First-principles data

[HSE06 on r²SCAN+rVV10 geometries] Al0.75Sc0.25N, layered hexagonal, buckling suppressed by constraint, cation-site dopants Zn (2.08%) and Hf (2.08%), 0 GPa, Al34Sc12HfZnN48 quasirandom supercell, single configuration (remark: not checked against measurements): VBM position with the wurtzite VBM as zero, anion-aligned = 1.04 eV, conduction band minimum relative to that of the wurtzite phase, anion-aligned = -0.45 eV
[HSE06 on r²SCAN+rVV10 geometries] zinc-blende-type ZnS alloyed with Cd at a cation fraction of 33.3%, 0 GPa, Zn32Cd16S48 quasirandom supercell, single configuration (remark: not checked against measurements): VBM position with the wurtzite VBM as zero, anion-aligned = -0.01 eV, conduction band minimum relative to that of the wurtzite phase, anion-aligned = -0.08 eV
[HSE06 on r²SCAN+rVV10 geometries] zinc blende AlN with Mg on 25% of the cation sites and Hf on 25% of the cation sites, stress-free, one quasi-random Al24Mg12Hf12N48 cell (remark: not checked against measurements): VBM position with the wurtzite VBM as zero, anion-aligned = -0.56 eV, conduction band minimum relative to that of the wurtzite phase, anion-aligned = -0.43 eV
[HSE06 on r²SCAN+rVV10 geometries] layered hexagonal (held flat) BeO with Zn on 50% of the cation sites, stress-free, one quasi-random Be24Zn24O48 cell (remark: not checked against measurements): VBM position with the wurtzite VBM as zero, anion-aligned = 0.11 eV, conduction band minimum relative to that of the wurtzite phase, anion-aligned = -0.13 eV
[HSE06 on r²SCAN+rVV10 geometries] halite-structured Al0.75Sc0.25N with a cation-site Ca occupancy of 2.08% and an anion-site O occupancy of 2.08%, 0 GPa, Al35Sc12CaN47O quasirandom supercell, single configuration (remark: not checked against measurements): VBM position with the wurtzite VBM as zero, anion-aligned = 0.92 eV, conduction band minimum relative to that of the wurtzite phase, anion-aligned = -0.68 eV
[HSE06 on r²SCAN+rVV10 geometries] zinc blende AlN with Li on 12.5% of the cation sites and V on 12.5% of the cation sites, stress-free, one quasi-random Al36Li6V6N48 cell (remark: not checked against measurements): VBM position with the wurtzite VBM as zero, anion-aligned = -0.01 eV, conduction band minimum relative to that of the wurtzite phase, anion-aligned = 0.16 eV
[HSE06 on r²SCAN+rVV10 geometries] rock salt AlN with As on 4.17% of the anion sites, stress-free, Al48N46As2 cell (remark: not checked against measurements): VBM position with the wurtzite VBM as zero, anion-aligned = 1.41 eV, conduction band minimum relative to that of the wurtzite phase, anion-aligned = 0.27 eV
[HSE06 on r²SCAN+rVV10 geometries] GaN, layered hexagonal, buckling suppressed by constraint, cation-site dopants Sr (4.17%) and Si (4.17%), 0 GPa, Ga44Sr2Si2N48 quasirandom supercell, single configuration (remark: not checked against measurements): VBM position with the wurtzite VBM as zero, anion-aligned = 0.28 eV, conduction band minimum relative to that of the wurtzite phase, anion-aligned = -0.11 eV